DFT results

N12 gives InTe (Fm-3m) (-2% uniaxial strain along [111]) a density of states N(E) averaged over approximately E<sub>F</sub> ± 0.2 eV of 0.483 states/eV per atom, an average Fermi velocity of 9.559 10⁵ m/s, a strain energy per atom of 1.512 meV atom⁻¹ and an axial stress under uniaxial loading (tensile positive) of -0.733 GPa.
GGA-PBEsol predicts that Na<sub>2</sub>MnSnI<sub>6</sub> (No. 146) (remark: without LO-TO splitting) has a highest optical phonon frequency at Γ of 146 1/cm.
r²SCAN-L gives Ca<sub>3</sub>VO<sub>4</sub> (No. 65) (remark: not the ground state) a net spin moment of 0.38 μB per atom.
vdW-DF3-opt1 predicts that NaAg<sub>3</sub>HfS<sub>4</sub> (No. 215) has a ΔE<sub>f</sub> of -0.83 eV/atom.